Calculated properties

Compound  Symmetry  System  Functional  Result
In5NP4  R3m  -3% uniaxial strain along [0001]  SevenNet-0 (machine-learned potential)  lowest zone-center optical phonon frequency (negative if imaginary) 37.31 cm⁻¹
tetragonal Ta7Zr  P4/mmm, no. 123  -  DFT (r2SCAN)  lowest zone-center optical phonon frequency (negative if imaginary) 67.80 cm⁻¹
trigonal AgSSeY  P3m1, no. 156  +0.5% biaxial strain in the (0001) plane  DFT (PBEsol)  lowest zone-center optical phonon frequency (negative if imaginary) 15.61 cm⁻¹; one-third of the trace of the high-frequency dielectric tensor 8.086; long-wavelength refractive index n∞ averaged over polarisation directions 2.844; signed birefringence (nε − nω) -0.069
orthorhombic GeO4Ti  Cmmm, no. 65  -  DFT (PBEsol)  lowest zone-center optical phonon frequency (negative if imaginary) 118.7 cm⁻¹; average κL at room temperature 19.45 W/mK; isotopically pure lattice thermal conductivity κ_pure at room temperature, averaged over x, y and z 19.78 W/mK
tetragonal CaLaRu2Sn2  P4mm, no. 99  +4.5% biaxial strain in the (001) plane  DFT (r2SCAN)  lowest zone-center optical phonon frequency (negative if imaginary) 68.67 cm⁻¹
zinc-blende SiGe  F-43m  +2.4% uniaxial strain along [001]  DFT (r2SCAN)  lowest zone-center optical phonon frequency (negative if imaginary) 408.9 cm⁻¹
Al3N2P  P3m1  +4.5% shear strain between [0001] and [11-20]  DFT (r2SCAN)  lowest zone-center optical phonon frequency (negative if imaginary) 68.42 cm⁻¹
rhombohedral SnS2 (stannic sulfide)  R-3m, no. 166  -  r2SCAN+rVV10  lowest zone-center optical phonon frequency (negative if imaginary) 200.8 cm⁻¹
BaMgAu2Zn2  P-3m1  -  DFT (PBEsol)  lowest zone-center optical phonon frequency (negative if imaginary) 51.19 cm⁻¹; basal-plane resistivity due to electron-phonon scattering at room temperature 13.40 μΩ-cm; electron-phonon interaction constant lambda 0.463; electron mean free path at room temperature 8.051 nm
tetragonal Ge3Si5V2W2  P4mm, no. 99  -  SevenNet-l3i5 (machine-learned potential)  lowest zone-center optical phonon frequency (negative if imaginary) 77.00 cm⁻¹
tetragonal Au2Nb3  I4/mmm, no. 139  -2.4% biaxial strain in the (001) plane  hybrid DFT (HSE06)  lowest zone-center optical phonon frequency (negative if imaginary) 95.63 cm⁻¹
Sr2BaGa  P4mm  -  DFT (PBEsol)  lowest zone-center optical phonon frequency (negative if imaginary) 48.46 cm⁻¹
trigonal KScTe2  P-3m1, no. 164  -  DFT (PBEsol)  lowest zone-center optical phonon frequency (negative if imaginary) 88.43 cm⁻¹
RhCu2Ga  P4/mmm  -  DFT (r2SCAN)  lowest zone-center optical phonon frequency (negative if imaginary) 144.1 cm⁻¹
Li2ScO2F  P-3m1  -  PET-OMAD-S (machine-learned potential)  lowest zone-center optical phonon frequency (negative if imaginary) 123.6 cm⁻¹
tetragonal AlMoV4  P4/mmm, no. 123  -  DFT (r2SCAN)  lowest zone-center optical phonon frequency (negative if imaginary) 99.06 cm⁻¹